Computed values

crystal; symmetry; case; functional; nearest H–Au separation [angstrom]; H offset from the nearest ideal Au position [angstrom]
Au; Fm-3m; interstitial H, most stable site, H next to 4 Au; r²SCAN; 1.90; 1.79